First-principles data

According to rev-vdW-DF2, adsorbed cyclo[C(CH(CH3)2)CHCHC(CH3)(O)CHCH] on the Ru(10-11) surface has a d_min(C–Ru), adsorbate C to surface Ru of 2.12 Å, a d_min(O–Ru), adsorbate O to surface Ru of 2.08 Å, a longest C-C bond length in the adsorbate of 1.54 Å and a C-O bond length of the adsorbed species of 1.48 Å.